{"compound": "Sb4TeSe5", "space_group": "Cm", "method": "r2SCAN+rVV10", "remark": "doubtful: it includes the strain energy of another functional's geometry", "formation energy [eV per atom]": -0.26}
{"compound": "VSnS4", "space_group": "C2/m", "system": "2D form, 2 monolayers", "method": "r2SCAN+D3(BJ)", "net magnetization [μB/atom]": 0.15}
{"compound": "Sc2CF2", "space_group": "P-3m1", "system": "2D form, 2 monolayers", "method": "r2SCAN+D3(BJ)", "E_vac − E_CBM [eV]": 3.72}
{"compound": "LaInAl", "space_group": "Pnma", "system": "neutral In vacancy, 24-atom cell, from the pure elements", "method": "HSE", "remark": "doubtful: it includes the strain energy of another functional's geometry", "ΔE_f [eV]": 2.04}
{"compound": "CrPd2O6", "space_group": "C2/m", "method": "PBEsol+DMFT", "highest long-lived on-site d-electron moment in the paramagnetic (PM) phase [Bohr magnetons]": 1.963, "largest instantaneous d-shell magnetic moment [Bohr magnetons]": 2.348, "ratio of the quasiparticle effective mass to the band mass": 3.707}
{"compound": "RhNiP", "space_group": "P4/nmm", "system": "(100) face, t_film = 3.5 Å", "method": "r2SCAN+rVV10", "surface energy σ [J m-2]": 2.05}
{"compound": "Ca6RuO8", "space_group": "Fm-3m", "system": "Fe atom occupying a Ru lattice site, 1 out of 4", "method": "r²SCAN", "lattice parameter along the a axis [Å]": 9.430, "mean distance between the dopant and its 6 nearest neighbours [Å]": 2.099, "relative variation of the volume per atom [%]": 0.141}
{"compound": "ordered Hg0.5Zn0.5C2N2Se2", "space_group": "I-4", "system": "B atom occupying a C lattice site, 1 out of 8", "method": "DD-r2SCANH", "computed energy of the lowest unoccupied state relative to the highest occupied state [eV]": 2.358, "total magnetic moment per cell [Bohr magnetons]": 1, "largest local magnetic moment (spin contribution) [Bohr magnetons]": 0.353}
{"compound": "delta-Pd2Al3", "space_group": "P-3m1", "system": "Co atom occupying a Pd lattice site, 1 out of 18", "method": "HSE", "remark": "doubtful: it includes the strain energy of another functional's geometry", "substitutional energy [eV]": 1.63}
{"compound": "La5Sn3Cl", "space_group": "P6_3/mcm", "method": "HSE", "remark": "doubtful: the average over energy may be far from the value at the Fermi level itself, and can even change the other way", "average DOS within approximately ±0.4 eV of the Fermi level [states/eV per atom]": 0.625}
{"compound": "VMoSi2Ge2", "space_group": "Aem2", "method": "AM05", "remark": "doubtful: it includes the strain energy of another functional's geometry", "formation energy [eV per atom]": -0.41}
{"compound": "ordered BeHg0.5Zn0.5S2", "space_group": "Cm", "system": "neutral Zn antisite on the Be site (site 1 of 2), 32-atom simulation cell", "method": "r2SCANh", "computed max. energy gap near E_F [eV]": 2.797, "computed energy of the lowest unoccupied state relative to the highest occupied state [eV]": 2.797}
{"compound": "Ti3Fe2Al", "space_group": "P4/mmm", "system": "(101) surface, 8.3 Å film", "method": "MS0", "remark": "doubtful: it includes the strain energy of another functional's geometry", "surface energy σ [J m-2]": 2.52}
{"compound": "Nb3B2", "space_group": "P4/mbm", "system": "(101) face, t_film = 4.3 Å", "method": "r²SCAN", "average DOS within approximately ±0.2 eV of the Fermi level [states/eV per atom]": 0.618}
{"compound": "BaGaGe", "space_group": "P6_3/mmc", "system": "Ca atom occupying a Ba lattice site (site 2 of 2), 1 out of 12", "method": "HSE", "substitutional energy [eV]": 0.38}
{"compound": "trigonal Na3InCl6", "space_group": "P-31c", "system": "(0001) face, t_film = 6.2 Å", "method": "r2SCAN+D4", "surface energy σ [J m-2]": 0.23}